Within r²SCAN+U, rhombohedral MnW3(PO4)6 [R3] is found to have an energy separation between the spin-up and spin-down valence band maxima of 2.12 eV and a spin splitting between the conduction band edges of 0.33 eV.
cubic Fr2KGdI6 [Fm-3m] was studied in r²SCAN+rVV10, where its energy separation between the spin-up and spin-down valence band maxima equals 0.01 eV and its spin splitting between the conduction band edges equals 0.71 eV.
Within r²SCAN+U, tetragonal CuCoCrO4 [P4_122] is found to have an energy separation between the spin-up and spin-down valence band maxima of 0.54 eV and a spin splitting between the conduction band edges of 2.57 eV.
Within r²SCAN+U, BaTi6O12 [C2/m] is found to have an energy separation between the spin-up and spin-down valence band maxima of 2.88 eV and a spin splitting between the conduction band edges of 0.18 eV.
Ag2PbNpCl8 [P-1] was studied in r²SCAN+U, where its energy separation between the spin-up and spin-down valence band maxima equals 0.07 eV and its spin splitting between the conduction band edges equals 0.71 eV.
Within r²SCAN+U, monoclinic KCaCrO4 [P2_1/m] is found to have an energy separation between the spin-up and spin-down valence band maxima of 2.30 eV and a spin splitting between the conduction band edges of 0.81 eV.
Within r²SCAN+U, tetragonal NiCoTeO6 [P4_2nm] is found to have an energy separation between the spin-up and spin-down valence band maxima of 0.27 eV and a spin splitting between the conduction band edges of 1.41 eV.
Within r²SCAN, monoclinic Sr2AmNbO6 [P2_1/c] is found to have an energy separation between the spin-up and spin-down valence band maxima of 2.56 eV and a spin splitting between the conduction band edges of 1.04 eV.
Within r²SCAN+U, RbNpO2(NO3)3 [R-3c] is found to have an energy separation between the spin-up and spin-down valence band maxima of 0.57 eV and a spin splitting between the conduction band edges of 0.52 eV.
Within r²SCAN+rVV10, orthorhombic CsAgPuS3 [Cmcm] is found to have an energy separation between the spin-up and spin-down valence band maxima of 0.45 eV and a spin splitting between the conduction band edges of 1.32 eV.
LiSrPuSe3 [P21/m] was studied in r²SCAN+rVV10, where its energy separation between the spin-up and spin-down valence band maxima equals 1.21 eV and its spin splitting between the conduction band edges equals 0.63 eV.
BaYb2CoO5 [Pnma] was studied in r²SCAN+U, where its energy separation between the spin-up and spin-down valence band maxima equals 0.25 eV and its spin splitting between the conduction band edges equals 0.29 eV.
monoclinic Fe4O3F5 [Cm] was studied in r²SCAN+U, where its energy separation between the spin-up and spin-down valence band maxima equals 0.96 eV and its spin splitting between the conduction band edges equals 0.12 eV.
Within r²SCAN+rVV10, orthorhombic KAmBr3 [Cmcm] is found to have an energy separation between the spin-up and spin-down valence band maxima of 3.70 eV and a spin splitting between the conduction band edges of 0.61 eV.
Li3Cr2TiSe6 [C2/m] was studied in r²SCAN, where its energy separation between the spin-up and spin-down valence band maxima equals 0.74 eV and its spin splitting between the conduction band edges equals 0.25 eV.
monoclinic Na2CrSiO4(CO3) [P2_1/m] was studied in r²SCAN+U, where its energy separation between the spin-up and spin-down valence band maxima equals 0.61 eV and its spin splitting between the conduction band edges equals 1.75 eV.
AgVICl6 [P1] was studied in r²SCAN+rVV10, where its energy separation between the spin-up and spin-down valence band maxima equals 0.22 eV and its spin splitting between the conduction band edges equals 0.73 eV.
triclinic Na2CuMnBr6 [P1] was studied in r²SCAN+U+rVV10, where its energy separation between the spin-up and spin-down valence band maxima equals 0.16 eV and its spin splitting between the conduction band edges equals 3.39 eV.
tavorite-type lithium vanadium fluorophosphate was studied in r²SCAN+U, where its energy separation between the spin-up and spin-down valence band maxima equals 1.86 eV and its spin splitting between the conduction band edges equals 1.28 eV.
Within r²SCAN+U, monoclinic lithium manganese oxide (LiMn2O4) [C2/m] is found to have an energy separation between the spin-up and spin-down valence band maxima of 0.09 eV and a spin splitting between the conduction band edges of 0.18 eV.
Within r²SCAN+U, SrScPuO6 [P-31c] is found to have an energy separation between the spin-up and spin-down valence band maxima of 0.08 eV and a spin splitting between the conduction band edges of 0.21 eV.
Within r²SCAN+U, CeCmV2O8 [I-4m2] is found to have an energy separation between the spin-up and spin-down valence band maxima of 3.07 eV and a spin splitting between the conduction band edges of 0.19 eV.
melilite-type Eu2Be2SiO7 was studied in r²SCAN, where its energy separation between the spin-up and spin-down valence band maxima equals 0.67 eV and its spin splitting between the conduction band edges equals 3.92 eV.
triclinic Na2BaUF8 [P1] was studied in r²SCAN+U, where its energy separation between the spin-up and spin-down valence band maxima equals 3.32 eV and its spin splitting between the conduction band edges equals 1.11 eV.
Within r²SCAN+U, triclinic CrTi2V3(PO4)6 [P1] is found to have an energy separation between the spin-up and spin-down valence band maxima of 0.06 eV and a spin splitting between the conduction band edges of 0.08 eV.
BiMnWO6 [Cc] was studied in r²SCAN+U, where its energy separation between the spin-up and spin-down valence band maxima equals 0.32 eV and its spin splitting between the conduction band edges equals 0.64 eV.
rhombohedral CsZn2PuBr8 [R-3] was studied in r²SCAN+U, where its energy separation between the spin-up and spin-down valence band maxima equals 0.03 eV and its spin splitting between the conduction band edges equals 1.68 eV.
Cr3TeO8 [P63mc] was studied in r²SCAN+U, where its energy separation between the spin-up and spin-down valence band maxima equals 1.47 eV and its spin splitting between the conduction band edges equals 1.96 eV.
Within r²SCAN+U, Bi2Cu(SeO3)4 [P21/c] is found to have an energy separation between the spin-up and spin-down valence band maxima of 0.13 eV and a spin splitting between the conduction band edges of 1.73 eV.
Within r²SCAN+U, triclinic CaZn3V4O12 [P-1] is found to have an energy separation between the spin-up and spin-down valence band maxima of 1.22 eV and a spin splitting between the conduction band edges of 0.41 eV.
rhombohedral CrRuF6 [R-3] was studied in r²SCAN+U, where its energy separation between the spin-up and spin-down valence band maxima equals 0.45 eV and its spin splitting between the conduction band edges equals 0.97 eV.
Within r²SCAN+U, SrLaMnSnO6 [P1] is found to have an energy separation between the spin-up and spin-down valence band maxima of 1.45 eV and a spin splitting between the conduction band edges of 1.59 eV.